Computed values

| formula | space group | system | theory | result |
|---|---|---|---|---|
| MgS2 | R-3m | initial space group R-3m | r2SCAN | atomic volume 21 Å³ per atom |
| CuPt-ordered Ga2PAs | R3m | +1.5% biaxial strain in the (11-20) plane | PET-OMat-S (machine-learned potential) | minimum optical phonon frequency ω_min at the Γ point (imaginary modes negative) 68.26 1/cm |